DFT results

| Compound | Space group | Theory | Optical reflectivity R at 450 nm [%] | Optical reflectivity R at 550 nm [%] | Optical reflectivity R at 633 nm [%] | Optical reflectivity R at 650 nm [%] |
|---|---|---|---|---|---|---|
| Er5Pt3 | P63/mcm | DFT-r2SCAN | 55 | 57 | 58 | 58 |
| Mn2CoAl | P4mm | DFT-r2SCAN | 49 | 49 | 48 | 49 |